Calculated properties

tetragonal Cr-Ni-Cu compound Cr2NiCu in P4/mmm was studied in HSE03, where its calculated energy gap equals 0.0 eV.
Within DFT-HSE06, cubic lead mercury telluride Pb3HgTe4 in P-43m (remark: doubtful: so small a gap may close between the k-points) is found to have a calculated energy gap of 0.1 eV.
Within DFT-HSE06, trigonal SrSiNbVO8 in P3 is found to have a calculated energy gap of 4.5 eV.
Within DFT-PBEsol, monoclinic tin germanide Sn3Ge2 in Cm is found to have a calculated energy gap of 0.0 eV.